Mo₂WTa₂O₁₄ (#166)
functional: DFT-HSE06
theoretical bandgap energy: 3.25 eV

ZnH(OH) (P3m1)
functional: DD-r²SCANH with spin-orbit coupling
theoretical bandgap energy: 5.09 eV

hafnium(IV) telluride (HfTe₂) (#227)
functional: optB86b-vdW
theoretical bandgap energy: 0.00 eV

AgGaSiS4 (I-4)
functional: DFT-HSE06
theoretical bandgap energy: 3.44 eV

MgAl10O16 (R3m)
functional: DFT-HSE06
theoretical bandgap energy: 6.57 eV

In₈BeZn₅PbSe₂₀ (#82)
functional: DFT-HSE06
theoretical bandgap energy: 1.14 eV

Li3CuHgZnSnSiS8 (P1)
functional: DFT-HSE06
theoretical bandgap energy: 2.14 eV

Nb₄Bi₃Na₇O₂₁ (#146)
functional: DFT-HSE06
theoretical bandgap energy: 3.09 eV